Calculated properties

HISS gives an O vacancy near the interface of a-Al2O3 on In2O3(001) in the bixbyite (Ia-3) structure (0.0 Å into the amorphous Al2O3 from interface 2, at a site bonded to 2 Al + 2 In, Fermi level at the VBM of bixbyite In2O3, against O2 molecules) (remark: one site in one model; a nearby site is lower; a lower state of another sort isn't counted; not checked against measurements) a formation energy (charge +1) of 2.04 eV. r2SCAN+rVV10 predicts that the band of the Si-C stretch of CH3 bonded to Si (one mode per cell) at the reacting site before the step F* + SiMe3* → SiMe3F (earlier: SiMe3F dissociates at its bond to F) on pristine Mo(110) (1.1 nm² supercell) has a mean length of the stretching bonds of 1.894 Å and a Cartesian force constant between the bond's two atoms (along the bond) of 12.1 eV/Å². harmonic transition-state theory on RPBE//rev-vdW-DF2 predicts that the reaction Rh(C2H4)(Cp)* → Rh(Cp)* + C2H4* on Rh(100) (remark: a bond is so stretched that an adsorbate may be little more than its pieces; a pose with a barely broken bond is lower; the barrier may be far too high, as the path may not begin at the reactant's lowest pose) has a log10 of the forward rate constant in s⁻¹ (200 °C) of 6.3, a log10 of the forward rate constant in s⁻¹ (300 °C) of 7.4 and a log10 of the forward rate constant in s⁻¹ (400 °C) of 8.3. r2SCAN+rVV10 predicts that a wurtzite Al0.67Sc0.33N(0001) film sandwiched between Si-terminated NiSi2(111) electrodes under short-circuit conditions (8 cation planes thick, ordered alloy with zigzag chains of the rarer cation, fluorite-type NiSi2 strained to fit the film, abrupt single-domain model, polarized from bottom to top, with one N vacancy in the outermost layer at the top interface, one per 83 Å², neutral cell) (remark: not checked against measurements) has a distance from the emptied site to the nearest Si (after relaxation) of 2.54 Å, a distance from the emptied site to the nearest Sc (after relaxation) of 2.34 Å, a distance from the emptied site to the nearest N (after relaxation) of 2.91 Å and a distance from the emptied site to the nearest Al (after relaxation) of 2.09 Å. RPBE on r2SCAN geometries predicts that vacancy-mediated migration of bismuth in Ir (space group Fm-3m) (on the Ir sublattice, in a pair with one Ir vacancy) (remark: not checked against measurements) has a migration barrier (in all three dimensions) of 2.52 eV, a top of the highest hop in which the guest moves (above the lowest guest-vacancy pair) of 0.55 eV and a solute-vacancy binding energy (positive if they attract) of 0.84 eV. HSE06 hybrid DFT gives the point defect Ir(In) in c-In2O3 (charge +1, spin 1/2, on the In site with 6 O at a mean 2.18 Å, about Ci symmetry) a net spin on all the In atoms of 0.02 electrons, a net spin on all the Ir atoms of 0.74 electrons and a net spin on all the O atoms of 0.24 electrons. optB88-vdW on rev-vdW-DF2 geometries gives an ordered monolayer of the thiol C12H26S (R-SH → RS* + H*, R = dodecyl, H* on a surface anion) on pristine (100) face of MgO (4.55 molecules/nm², 2 per cell) (remark: not checked against measurements; protons moved, so the layer isn't quite the equation's product) a reaction energy per molecule (from the uncoated surface and the gas, negative if favourable) of -1.93 eV. HSE06 hybrid DFT predicts that the point defect Fe(Hf) in hafnon (HfSiO4) (charge -2, spin 2, about D2d symmetry, nucleus: O with 1 Si at 1.60 Å, 1 Hf at 2.15 Å and 1 Fe at 2.16 Å, 2.16 Å from the atom with the most spin, mean of 4 alike) has an isotropic ¹⁷O hyperfine coupling a of -10.9 MHz, an axial ¹⁷O hyperfine coupling b (A∥ = a + 2b) of -1.49 MHz, a net spin on the atom (in its Voronoi cell) of 0.025 electrons, a net s spin on the atom (in its PAW sphere) of 0.005 electrons and a net p spin on the atom (in its PAW sphere) of 0.014 electrons.